Calculated properties

Al2NiMn (P4/mmm, #123), neutral missing Mn atom by r²SCAN with the RPA's correction -> formation energy of a neutral Mn vacancy including the random phase approximation correction 0.93 eV